| Formula | Case | Functional | Remark | Result |
|---|---|---|---|---|
| non-crystalline SiO2 with 1 mol of OH per 6 mol of Si (simulation cell Si36O75H6) | reaction Si-O + H2S → Si-SH + H-O of one molecule with one Si-O bond, transition state for one 1.61 Å Si–O bond chosen for a low TS energy, attacked Si bonded to 4 O, leaving O bonded to 2 Si with a bond angle of 140° | r²SCAN+rVV10 | the glass is a bond-switching model; the highest of 2 saddles | Bader charge of the attacked Si 3.10 e; Bader charge of the leaving O -1.46 e; Bader charge of the molecule's S -0.61 e; Bader charge of the transferred H 0.64 e |
| hydrogenated amorphous Si network (H12Si108) in which 10% of the atoms are H | reaction Si-H + CH3OH → Si-OCH3 + H2 of one molecule with one Si-H bond, at one 1.49 Å bond picked as typical, with the attacked Si bonded to 1 H and 3 Si, and the leaving H to 1 Si, in the product | r²SCAN+rVV10 | a learned potential made the glass | Bader charge of the attacked Si 0.80 e; Bader charge of the molecule's O -1.42 e |
| borosilicate glass with four B to 15 Si (modelled as Si30B8O72) | reaction Si-O + HCl → Si-Cl + H-O of one molecule with one Si-O bond, at one 1.62 Å bond picked for a low transition state, with the attacked Si bonded to 4 O, and the leaving O to 1 B and 1 Si at an angle of 136° to the bond, with the molecule beside it, before it reacts | r²SCAN+rVV10 | the glass is a bond-switching model | Bader charge of the attacked Si 3.26 e; Bader charge of the leaving O -1.62 e; Bader charge of the molecule's Cl -0.35 e; Bader charge of the transferred H 0.34 e |
| a-SiCN:H with 21 at.% H (modeled as Si46N32C26H28) | reaction Si-N + H2 → Si-H + H-N of one molecule with one Si-N bond, at one 1.94 Å bond picked for a low transition state, with the attacked Si bonded to 2 N and 2 C, and the leaving N to 3 Si at angles of 103° and 144° to the bond, in the product | r²SCAN+rVV10 | the glass is a bond-switching model | Bader charge of the attacked Si 2.80 e; Bader charge of the leaving N -2.00 e; Bader charge of the molecule's attacking H -0.64 e; Bader charge of the transferred H 0.45 e |
| hydrogenated amorphous silicon carbide (SiC:H) with 42% H (modelled as Si40C44H60) | reaction Si-Si + CH3OH → Si-OCH3 + H-Si of one molecule with one Si-Si bond, at one 2.47 Å bond picked as typical, with the attacked Si bonded to 3 C and 1 Si, and the leaving Si to 3 C and 1 Si at angles of 94°, 119° and 126° to the bond, with the molecule beside it, before it reacts | r²SCAN+rVV10 | the glass is a bond-switching model | Bader charge of the attacked Si 1.95 e; Bader charge of the leaving Si 2.06 e; Bader charge of the molecule's O -1.21 e; Bader charge of the transferred H 0.61 e |
| a-Hf2Si2O5N2 | reaction Si-O + H2 → Si-H + H-O of one molecule with one Si-O bond, at one 1.59 Å bond picked as typical, with the attacked Si bonded to 2 O and 2 N, and the leaving O to 1 Si and 1 Hf at an angle of 171° to the bond, before the molecule comes | r²SCAN+rVV10 | a learned potential made the glass | Bader charge of the attacked Si 3.18 e; Bader charge of the leaving O -1.51 e |
| a-HfSiO4 | reaction Si-O + NH3 → Si-NH2 + H-O of one molecule with one Si-O bond, molecule alongside, prior to cleavage of one 1.6 Å bond chosen for its low-lying saddle point, between the attacked Si (bonded to 4 O) and the leaving O (bonded to 2 Si, angle at O 130°) | r²SCAN+rVV10 | a learned potential made the glass; other bonds change too | Bader charge of the attacked Si 3.25 e; Bader charge of the leaving O -1.64 e; Bader charge of the molecule's N -1.28 e; Bader charge of the transferred H 0.46 e |
| fluorinated silica glass (SiOF) at 7 at.% F (simulated as Si36F8O68) | reaction Si-O + HBr → Si-Br + H-O of one molecule with one Si-O bond, at one 1.62 Å bond picked for a low transition state, with the attacked Si bonded to 1 F and 3 O, and the leaving O to 2 Si at an angle of 133° to the bond, at the transition state | r²SCAN+rVV10 | the glass is a bond-switching model | Bader charge of the attacked Si 3.18 e; Bader charge of the leaving O -1.54 e; Bader charge of the molecule's Br -0.63 e; Bader charge of the transferred H 0.65 e |
| amorphous silicon oxycarbide with 9% C and no H (modelled as Si42C10O64) | reaction Si-C + HBr → Si-Br + H-C of one molecule with one Si-C bond, at one 1.89 Å bond picked as typical, with the attacked Si bonded to 3 O and 1 C, and the leaving C to 4 Si at angles of 107°, 114° and 117° to the bond, before the molecule comes | r²SCAN+rVV10 | the glass is a bond-switching model | Bader charge of the attacked Si 3.14 e; Bader charge of the leaving C -2.74 e |
| a-La2Si2O7 | reaction Si-O + HCl → Si-Cl + H-O of one molecule with one Si-O bond, product of attack on a representative 1.66 Å Si–O bond, attacked Si initially coordinated by 4 O, leaving O by 2 Si at 118° to that bond | r²SCAN+rVV10 | a learned potential made the glass; other bonds change too; the molecule splits at another bond first | Bader charge of the attacked Si 3.14 e; Bader charge of the leaving O -1.50 e; Bader charge of the molecule's Cl -0.77 e; Bader charge of the transferred H 0.68 e |
| a-ZrSiO4 | reaction Si-O + H2 → Si-H + H-O of one molecule with one Si-O bond, at one 1.67 Å bond picked for a low product, with the attacked Si bonded to 4 O, and the leaving O to 1 Si and 2 Zr at angles of 98° and 105° to the bond, with the molecule beside it, before it reacts | r²SCAN+rVV10 | a learned potential made the glass | Bader charge of the attacked Si 3.22 e; Bader charge of the leaving O -1.48 e; Bader charge of the molecule's attacking H -0.01 e; Bader charge of the transferred H 0.02 e |
| amorphous SiOₓ with x = 1.75 (modelled as Si40O70) | reaction Si-O + HCl → Si-Cl + H-O of one molecule with one Si-O bond, at one 1.62 Å bond picked as typical, with the attacked Si bonded to 3 O and 1 Si, and the leaving O to 2 Si at an angle of 156° to the bond, in the product | r²SCAN+rVV10 | the glass is a bond-switching model | Bader charge of the attacked Si 2.26 e; Bader charge of the leaving O -1.48 e; Bader charge of the molecule's Cl -0.75 e; Bader charge of the transferred H 0.66 e |
| porous organosilicate glass (SiCOH) with two methyl groups to three Si (modelled as Si27C18O45H54) | reaction Si-CH3 + HBr → Si-Br + CH4 of one molecule with one Si-CH3 bond, at one 1.84 Å bond picked for a low product, with the attacked Si bonded to 3 O and 1 C, and the leaving C to 3 H and 1 Si at angles of 110°, 111° and 111° to the bond, at the transition state | r²SCAN+rVV10 | the glass is a bond-switching model | Bader charge of the attacked Si 3.17 e; Bader charge of the leaving C -0.22 e; Bader charge of the molecule's Br -0.74 e; Bader charge of the transferred H -0.09 e |
| organosilicate glass (SiCOH) with CH2 as a quarter of its bridges (modelled as Si32C16O48H32) | reaction Si-C + HBr → Si-Br + H-C of one molecule with one Si-C bond, at one 1.87 Å bond picked for a low transition state, with the attacked Si bonded to 2 O and 2 C, and the leaving C to 2 H and 2 Si at angles of 109°, 110° and 111° to the bond, before the molecule comes | r²SCAN+rVV10 | the glass is a bond-switching model | Bader charge of the attacked Si 3.04 e; Bader charge of the leaving C -1.44 e |